First-principles data

An In atom (bonded to 5 O at 2.09 to 2.24 Å) in InGaZnO4 (amorphous) (defect-free, quenched sample 1) was studied in r²SCAN with semicore states (remark: such values missed their lab check, which had only other elements; a learned potential made the glass), where its quadrupole coupling C_Q of ¹¹⁵In equals 351 MHz.